Simulation summary

B3LYP gives CN (Pnnm, orthorhombic) a lowest zone-centre optic mode frequency (negative when imaginary) of 287.7 cm^-1.

r2SCAN gives Mg2STe (P3m1) a calculated E_gap of 2.15 eV.